crystal & space group & case & method & remark & result \\
\hline
(110)-oriented CaY2Au3 surface & P4/mmm & thickness t = 10.1 Å & r2SCAN & - & calculated VBM–CBM gap 0.00 eV \\
TaVO5 & P4/nmm & Sn substituting for V, 1 in 4 & r2SCAN & doubtful & substitution energy E_sub 5.95 eV \\
B2 ScAg & Pm-3m & - & r2SCAN & - & N(E) within ~0.2 eV of EF 0.709 states/eV per atom; mean Fermi speed 5.266 10⁵ m/s \\
MgIn3Sn2 & - & (010)-oriented slab, about 14 Å thick, orientation given in the ordered crystal's axes, with antimony in place of the outermost tin & r2SCAN & doubtful & N(E) within ~0.2 eV of EF 0.338 states/eV per atom \\
SrCo2PAs & I4mm & - & LDA & - & N(E) within ~0.4 eV of EF 0.790 states/eV per atom; spin polarization ratio near the Fermi energy 6.15 %; maximum local spin moment 0.182 μB \\
Cu7In6 & R-3m & - & PBEsol & - & lowest zone-centre optic mode frequency (negative when imaginary) 21.84 cm-1 \\
HfSn2SiO8 & I-4m2 & V_Sn^{0} (8-fold site), simulation box of 48 atoms & r2SCAN-L & - & total spin moment per cell 4 μB; maximum local spin moment 0.385 μB \\
antiperovskite Sr3SnO & Pm-3m & - & r2SCAN & - & enthalpy of formation -1.71 eV per atom \\
TiCuGa & P-62m & - & PBEsol & - & enthalpy of formation -0.32 eV per atom \\
MgNi2IrO6 & R3 & Co_Ni (site 1 of 2), 1-in-8 replacement & GAM & - & calculated energy separation between the highest filled and lowest empty states 0.000 eV \\
Mn2Ga2Sn & - & (0001)-oriented slab, about 15 Å thick, orientation given in the ordered crystal's axes, with aluminum in place of the outermost gallium & vdW-DF2 & - & net magnetic moment μ 0.87 μB/atom \\
Hf2TaSe6 & C2/m & sheet, 1 layer & r2SCAN-L & doubtful: it includes the strain energy of another functional's geometry & enthalpy of formation -1.23 eV per atom \\
2H-barium nickel trioxide & - & Pt_Ni, 1-in-6 replacement & DD-RSH-CAM & - & calculated width of the largest electronic gap close to EF 3.868 eV; calculated energy separation between the highest filled and lowest empty states 3.868 eV \\
EuRu2Si2 & I4/mmm & - & SevenNet-l3i5 (machine-learned potential) & - & V/N 17.6 Å³ per atom \\
ordered Si0.5Ge0.375Sn0.125 & C2 & Sb_Sn, 1-in-6 replacement & r2SCAN & doubtful & substitution energy E_sub 0.42 eV \\
ε-indium sulphide & - & Ti_In, 1-in-16 replacement & LDA & - & total spin moment per cell 0.926 μB; maximum local spin moment 0.760 μB \\
VNi12Ga3 & P4/mmm & - & r2SCAN & doubtful & enthalpy of formation -0.28 eV per atom \\
HfZr2TiSi4O16 & P-4m2 & - & HSEsol & - & calculated VBM–CBM gap 4.15 eV \\
Sr3Ti2AlO9 & P-3m1 & V_O^{0} (next to 2 Ti), simulation box of 45 atoms & r2SCAN & - & N(E) within ~0.4 eV of EF 0.272 states/eV per atom \\
MgScIr2Ga2 & - & (11-20)-oriented slab, t ≈ 9 Å, outermost Ga atoms replaced with Ge & PBEsol & doubtful & N(E) within ~0.2 eV of EF 0.474 states/eV per atom \\
(10-10)-oriented Sc3RuRh2Ga3 surface & P-62m & thickness t = 12.6 Å & r2SCAN & - & nearest-neighbor distance averaged over all atoms 2.627 Å; film thickness t from the outermost nuclear positions 10.77 Å; minimum distance between any two atoms 2.581 Å \\
Hf5TiRh8In2 & P2/m & - & HISS & - & calculated VBM–CBM gap 0.00 eV \\
Co3Zn & P4/mmm & - & HSE06 & doubtful: the cells may be in different spin or electronic states, so their differences needn't come from the stated change & N(E) within ~0.2 eV of EF 0.331 states/eV per atom; spin polarization ratio near the Fermi energy -41.14 %; maximum local spin moment 2.020 μB \\
MgPt6Ga & P4/mmm & - & r2SCAN & - & length of lattice vector a 3.922 Å; c 7.821 Å \\
Pt8AgAu & P2/m & - & TM & - & calculated VBM–CBM gap 0.00 eV \\
(010)-oriented VTaO4 surface & P2_1/c & thickness t = 4.7 Å & PBEsol & - & surface energy 1.19 J/m^2 \\
NiTeO2 & P1 & V_O^{0} (site 7 of 8), simulation box of 32 atoms & rMS-RPBEl & - & total spin moment per cell 0.000 μB; maximum local spin moment 1.373 μB \\
(110)-oriented Sc3Ni2Ga surface & P4/mmm & thickness t = 11.2 Å & r2SCAN & - & nearest-neighbor distance averaged over all atoms 2.653 Å; film thickness t from the outermost nuclear positions 9.174 Å; minimum distance between any two atoms 2.475 Å \\
Hf2TaS5Te & P3m1 & Cl_S (site 4 of 5), 1-in-20 replacement & rev-vdW-DF2 & doubtful: it includes the strain energy of another functional's geometry & substitution energy E_sub 0.14 eV \\
TiTa2NbMo4 & R-3m & (11-20) surface, 6.8 Å film & r2SCAN+SOC & doubtful: it includes the strain energy of another functional's geometry & surface energy 2.75 J/m^2 \\
Ba2AgGa4Ge3 & P-4m2 & - & optB88-vdW & - & N(E) within ~0.4 eV of EF 0.357 states/eV per atom \\
(110)-oriented ordered IrIn0.5Ga0.5 surface & P4/mmm & thickness t = 12.6 Å & PBEsol & - & work function φ 4.91 eV \\